With PET-OMAD-S (machine-learned potential), we obtain for BaMg2PtSi (I4mm) a modulus of rigidity (Hill average) of 25.33 GPa, an aggregate Young's modulus Y (VRH) of 66.08 GPa, an elastic stiffness coefficient c$_{11}$ of 91.24 GPa, an elastic stiffness coefficient c$_{12}$ of 28.00 GPa, an elastic stiffness coefficient c$_{13}$ of 44.73 GPa and an elastic stiffness coefficient c$_{33}$ of 92.31 GPa.

Calculations on Al$_{3}$P$_{4}$Tl (P3m1) with PET-OMat-S (machine-learned potential) yield a modulus of rigidity (Hill average) of 39.62 GPa, an aggregate Young's modulus Y (VRH) of 100.5 GPa, an elastic stiffness coefficient c$_{11}$ of 127.2 GPa, an elastic stiffness coefficient c$_{12}$ of 50.67 GPa, an elastic stiffness coefficient c$_{13}$ of 36.93 GPa and an elastic stiffness coefficient c$_{33}$ of 148.5 GPa.

Calculations on InGa3Al2As6 (Pmm2) with PBEsol yield a modulus of rigidity (Hill average) of 38.41 GPa, an aggregate Young's modulus Y (VRH) of 96.89 GPa, a polycrystalline Poisson's ratio ν (Hill average) of 0.261, a Vickers hardness (empirical model) of 5.800 GPa and a polycrystalline longitudinal elastic wave velocity v$_{l}$ of 4.952 km s⁻¹.

With PET-OMat-S (machine-learned potential), we obtain for In$_{5}$N$_{4}$Sb (I-4) a modulus of rigidity (Hill average) of 37.66 GPa, an aggregate Young's modulus Y (VRH) of 99.08 GPa, an elastic stiffness coefficient c$_{11}$ of 128.6 GPa, an elastic stiffness coefficient c$_{12}$ of 61.54 GPa, an elastic stiffness coefficient c$_{13}$ of 74.58 GPa and an elastic stiffness coefficient c$_{33}$ of 127.4 GPa.

With PET-OMAD-S (machine-learned potential), we obtain for AlGa$_{3}$N$_{2}$Sb$_{2}$ (Cm) a modulus of rigidity (Hill average) of 21.50 GPa, an aggregate Young's modulus Y (VRH) of 54.84 GPa, a polycrystalline Poisson's ratio ν (Hill average) of 0.275, a polycrystalline longitudinal elastic wave velocity v$_{l}$ of 3.613 km s⁻¹, a polycrystalline transverse sound velocity of 2.012 km s⁻¹ and a Debye temperature derived from elastic moduli of 246.4 K.

With PET-OMat-S (machine-learned potential), we obtain for Zr2Sn (I4/mmm) a modulus of rigidity (Hill average) of 44.89 GPa, an aggregate Young's modulus Y (VRH) of 117.0 GPa, an elastic stiffness coefficient c$_{11}$ of 128.7 GPa, an elastic stiffness coefficient c$_{12}$ of 103.9 GPa, an elastic stiffness coefficient c$_{13}$ of 68.29 GPa and an elastic stiffness coefficient c$_{33}$ of 156.2 GPa.

With PET-MAD-S 1.6 (machine-learned potential), we obtain for RhCu3 (Pmm2) a modulus of rigidity (Hill average) of 64.54 GPa, an aggregate Young's modulus Y (VRH) of 170.3 GPa, a polycrystalline Poisson's ratio ν (Hill average) of 0.319, a polycrystalline longitudinal elastic wave velocity v$_{l}$ of 4.931 km s⁻¹, a polycrystalline transverse sound velocity of 2.543 km s⁻¹ and a Debye temperature derived from elastic moduli of 368.1 K.

With Stillinger-Weber (force field), we obtain for Cd4ZnSe5 (I-4m2) a modulus of rigidity (Hill average) of 30.35 GPa, an aggregate Young's modulus Y (VRH) of 77.08 GPa, an elastic stiffness coefficient c$_{11}$ of 102.8 GPa, an elastic stiffness coefficient c$_{12}$ of 28.25 GPa, an elastic stiffness coefficient c$_{13}$ of 38.24 GPa and an elastic stiffness coefficient c$_{33}$ of 87.35 GPa.

With SevenNet-l3i5 (machine-learned potential), we obtain for CoGeNb (P6$_{3}$mc) a modulus of rigidity (Hill average) of 64.27 GPa, an aggregate Young's modulus Y (VRH) of 172.3 GPa, an elastic stiffness coefficient c$_{11}$ of 260.3 GPa, an elastic stiffness coefficient c$_{12}$ of 138.8 GPa, an elastic stiffness coefficient c$_{13}$ of 141.2 GPa and an elastic stiffness coefficient c$_{33}$ of 254.1 GPa.

With PET-OMat-S (machine-learned potential), we obtain for Sr2Ca2Zn2Bi3As (Cm) a modulus of rigidity (Hill average) of 22.26 GPa, an aggregate Young's modulus Y (VRH) of 55.05 GPa, a maximum zone-centre phonon frequency ω$_{max}$ of the modelled cell of 221.1 cm-1, an excess enthalpy over a mechanical mixture of Cmc21 SrCaZnAs$_{2}$ and Cmc21 SrCaZnBi$_{2}$ of 9.872 meV atom⁻¹, a polycrystalline Poisson's ratio ν (Hill average) of 0.237 and a polycrystalline longitudinal elastic wave velocity v$_{l}$ of 3.292 km s⁻¹.

Calculations on BLu$_{2}$ (Fm-3m) with SevenNet-l3i5 (machine-learned potential) yield a modulus of rigidity (Hill average) of 29.76 GPa, an aggregate Young's modulus Y (VRH) of 80.08 GPa, an elastic stiffness coefficient c$_{11}$ of 124.9 GPa, an elastic stiffness coefficient c$_{12}$ of 57.48 GPa, an elastic stiffness coefficient c$_{13}$ of 76.35 GPa and an elastic stiffness coefficient c$_{33}$ of 106.2 GPa.

Calculations on InO$_{2}$Rb (R3m) with PET-OMAD-S+D3(BJ) (machine-learned potential) yield a modulus of rigidity (Hill average) of 44.89 GPa, an aggregate Young's modulus Y (VRH) of 116.5 GPa, an elastic stiffness coefficient c$_{11}$ of 182.3 GPa, an elastic stiffness coefficient c$_{12}$ of 72.53 GPa, an elastic stiffness coefficient c$_{13}$ of 40.55 GPa and an elastic stiffness coefficient c$_{33}$ of 194.2 GPa.

Calculations on BNi$_{6}$Sn$_{2}$ (Fm-3m) with PET-OMat-S (machine-learned potential) yield a modulus of rigidity (Hill average) of 46.71 GPa, an aggregate Young's modulus Y (VRH) of 128.3 GPa, an elastic stiffness coefficient c$_{11}$ of 226.6 GPa, an elastic stiffness coefficient c$_{12}$ of 138.9 GPa, an elastic stiffness coefficient c$_{44}$ of 48.73 GPa and a polycrystalline Poisson's ratio ν (Hill average) of 0.373.

With MACE-MPA-0+D3(BJ) (machine-learned potential), we obtain for double perovskite Ba$_{2}$MgO$_{6}$Te a modulus of rigidity (Hill average) of 70.32 GPa, an aggregate Young's modulus Y (VRH) of 174.9 GPa, a polycrystalline Poisson's ratio ν (Hill average) of 0.244, a polycrystalline longitudinal elastic wave velocity v$_{l}$ of 5.721 km s⁻¹, a polycrystalline transverse sound velocity of 3.329 km s⁻¹ and a Debye temperature derived from elastic moduli of 459.8 K.

Calculations on Ba$_{3}$MgO$_{4}$ (Pm-3m) with rigid-ion Morse (force field) yield a modulus of rigidity (Hill average) of 32.74 GPa, an aggregate Young's modulus Y (VRH) of 83.43 GPa, a maximum zone-centre phonon frequency ω$_{max}$ of the modelled cell of 442.5 cm-1, a polycrystalline Poisson's ratio ν (Hill average) of 0.274, a polycrystalline longitudinal elastic wave velocity v$_{l}$ of 4.375 km s⁻¹ and a polycrystalline transverse sound velocity of 2.441 km s⁻¹.

With MACE-MPA-0 (machine-learned potential), we obtain for AlGa$_{2}$InO$_{6}$ (P1) a modulus of rigidity (Hill average) of 70.04 GPa, an aggregate Young's modulus Y (VRH) of 184.2 GPa, a maximum zone-centre phonon frequency ω$_{max}$ of the modelled cell of 713.9 cm-1, an excess enthalpy over a mechanical mixture of R-3 In$_{3}$AlO$_{6}$ and R-3 Ga$_{3}$AlO$_{6}$ of 24.42 meV atom⁻¹, a polycrystalline Poisson's ratio ν (Hill average) of 0.315 and a polycrystalline longitudinal elastic wave velocity v$_{l}$ of 6.669 km s⁻¹.

Calculations on PdPt$_{6}$Ti (P4/mmm) with EAM (force field) yield a modulus of rigidity (Hill average) of 56.11 GPa, an aggregate Young's modulus Y (VRH) of 156.7 GPa, an elastic stiffness coefficient c$_{11}$ of 338.0 GPa, an elastic stiffness coefficient c$_{12}$ of 194.0 GPa, an elastic stiffness coefficient c$_{13}$ of 227.0 GPa and an elastic stiffness coefficient c$_{33}$ of 301.8 GPa.

Calculations on Ba$_{4}$Zn (I4/m) with PET-OMAD-S (machine-learned potential) yield a modulus of rigidity (Hill average) of 6.97 GPa, an aggregate Young's modulus Y (VRH) of 16.82 GPa, an elastic stiffness coefficient c$_{11}$ of 15.56 GPa, an elastic stiffness coefficient c$_{12}$ of 7.92 GPa, an elastic stiffness coefficient c$_{13}$ of 3.38 GPa and an elastic stiffness coefficient c$_{33}$ of 26.16 GPa.

Calculations on Mg$_{2}$SiZn (Amm2) with PET-OMat-S (machine-learned potential) yield a modulus of rigidity (Hill average) of 29.52 GPa, an aggregate Young's modulus Y (VRH) of 75.39 GPa, a polycrystalline Poisson's ratio ν (Hill average) of 0.277, a polycrystalline longitudinal elastic wave velocity v$_{l}$ of 5.569 km s⁻¹, a polycrystalline transverse sound velocity of 3.092 km s⁻¹ and a Debye temperature derived from elastic moduli of 383.6 K.

With r2SCAN, we obtain for HfZr$_{4}$ (Immm) a modulus of rigidity (Hill average) of 54.36 GPa, an aggregate Young's modulus Y (VRH) of 137.4 GPa, a polycrystalline Poisson's ratio ν (Hill average) of 0.264, a polycrystalline longitudinal elastic wave velocity v$_{l}$ of 4.639 km s⁻¹, a polycrystalline transverse sound velocity of 2.627 km s⁻¹ and a Debye temperature derived from elastic moduli of 306.2 K.

With PET-OMAD-S (machine-learned potential), we obtain for BCuTe$_{2}$ (I-42d) a modulus of rigidity (Hill average) of 40.88 GPa, an aggregate Young's modulus Y (VRH) of 104.4 GPa, an elastic stiffness coefficient c$_{11}$ of 119.5 GPa, an elastic stiffness coefficient c$_{12}$ of 58.63 GPa, an elastic stiffness coefficient c$_{13}$ of 60.59 GPa and an elastic stiffness coefficient c$_{33}$ of 105.0 GPa.

With PBEsol, we obtain for C$_{7}$Hf$_{5}$Ti$_{2}$ (R3m) a modulus of rigidity (Hill average) of 38.96 GPa, an aggregate Young's modulus Y (VRH) of 108.2 GPa, an elastic stiffness coefficient c$_{11}$ of 225.6 GPa, an elastic stiffness coefficient c$_{12}$ of 165.6 GPa and an elastic stiffness coefficient c$_{13}$ of 133.9 GPa.

Calculations on HfN$_{4}$Ta$_{2}$Zr (Pmm2) with MACE-MPA-0 (machine-learned potential) yield a modulus of rigidity (Hill average) of 155.8 GPa, an aggregate Young's modulus Y (VRH) of 400.3 GPa, a polycrystalline Poisson's ratio ν (Hill average) of 0.284, a polycrystalline longitudinal elastic wave velocity v$_{l}$ of 6.373 km s⁻¹, a polycrystalline transverse sound velocity of 3.498 km s⁻¹ and a Debye temperature derived from elastic moduli of 518.8 K.

With PET-OMat-S (machine-learned potential), we obtain for C$_{3}$NbSiTa (P3m1) a modulus of rigidity (Hill average) of 58.98 GPa, an aggregate Young's modulus Y (VRH) of 160.1 GPa, an elastic stiffness coefficient c$_{11}$ of 291.0 GPa, an elastic stiffness coefficient c$_{12}$ of 115.2 GPa, an elastic stiffness coefficient c$_{13}$ of 129.2 GPa and an elastic stiffness coefficient c$_{33}$ of 365.6 GPa.